Computed values

TlGa3Al2N6 (space group P3m1)
functional: GGA-PBEsol
elastic constant C44: 72.92 GPa
Poisson's ratio (Hill): 0.280
longitudinal wave velocity of the polycrystalline aggregate: 6.752 km/s
S-wave velocity of the polycrystalline material: 3.730 km/s
elastic Debye temperature θ_D: 541.7 K

CuAgZnSiS4 (space group I-4)
functional: PET-OMAD-S (machine-learned potential)
elastic constant C44: 38.34 GPa
Poisson's ratio (Hill): 0.344
longitudinal wave velocity of the polycrystalline aggregate: 5.208 km/s
S-wave velocity of the polycrystalline material: 2.542 km/s
elastic Debye temperature θ_D: 319.6 K

SrMg5Bi4 (space group P-3m1)
functional: PET-OMat-S+D3(BJ) (machine-learned potential)
elastic constant C44: 20.94 GPa
Poisson's ratio (Hill): 0.308
longitudinal wave velocity of the polycrystalline aggregate: 3.246 km/s
S-wave velocity of the polycrystalline material: 1.711 km/s
elastic Debye temperature θ_D: 184.9 K

TiPtAuCu (space group I-4m2)
functional: PET-MAD-S 1.6 (machine-learned potential)
elastic constant C44: 83.15 GPa
Poisson's ratio (Hill): 0.358
longitudinal wave velocity of the polycrystalline aggregate: 4.152 km/s
S-wave velocity of the polycrystalline material: 1.954 km/s
elastic Debye temperature θ_D: 266.3 K

Mg2LaAg2 (space group I4/mmm)
functional: PET-OMat-S (machine-learned potential)
elastic constant C44: 21.34 GPa
Poisson's ratio (Hill): 0.412

RbLiCdF6 (space group P312)
functional: PET-MAD-S 1.6 (machine-learned potential)
elastic constant C44: 13.43 GPa
Poisson's ratio (Hill): 0.302
longitudinal wave velocity of the polycrystalline aggregate: 3.418 km/s
S-wave velocity of the polycrystalline material: 1.820 km/s
elastic Debye temperature θ_D: 235.1 K

Rb5AuO2Te (space group P4/mmm)
functional: PET-OMAD-S (machine-learned potential)
elastic constant C44: 6.35 GPa
Poisson's ratio (Hill): 0.303
longitudinal wave velocity of the polycrystalline aggregate: 2.839 km/s
S-wave velocity of the polycrystalline material: 1.509 km/s
elastic Debye temperature θ_D: 156.6 K

KLi2As (space group R-3m)
functional: PET-OMAD-S+D3(BJ) (machine-learned potential)
elastic constant C44: 12.14 GPa
Poisson's ratio (Hill): 0.152
longitudinal wave velocity of the polycrystalline aggregate: 4.513 km/s
S-wave velocity of the polycrystalline material: 2.890 km/s
elastic Debye temperature θ_D: 341.7 K

Hf2Nb2In (space group I4/mmm)
functional: PET-OMat-S (machine-learned potential)
elastic constant C44: 58.63 GPa
Poisson's ratio (Hill): 0.324
longitudinal wave velocity of the polycrystalline aggregate: 4.149 km/s
S-wave velocity of the polycrystalline material: 2.118 km/s
elastic Debye temperature θ_D: 258.0 K

BaTl2As2 (space group R-3m)
functional: PET-OMat-S (machine-learned potential)
elastic constant C44: 18.87 GPa
Poisson's ratio (Hill): 0.247
longitudinal wave velocity of the polycrystalline aggregate: 2.833 km/s
S-wave velocity of the polycrystalline material: 1.643 km/s
elastic Debye temperature θ_D: 168.5 K

Ge3C (space group R-3m)
functional: PET-OMat-S (machine-learned potential)
elastic constant C44: 48.19 GPa
Poisson's ratio (Hill): 0.253
Vickers hardness (empirical model): 7.292 GPa
longitudinal wave velocity of the polycrystalline aggregate: 5.203 km/s
S-wave velocity of the polycrystalline material: 2.991 km/s
elastic Debye temperature θ_D: 379.6 K

Ti3CuAl2 (space group P4/mmm)
functional: MACE-MPA-0 (machine-learned potential)
elastic constant C44: 97.02 GPa
Poisson's ratio (Hill): 0.298
longitudinal wave velocity of the polycrystalline aggregate: 6.610 km/s
S-wave velocity of the polycrystalline material: 3.549 km/s
elastic Debye temperature θ_D: 472.4 K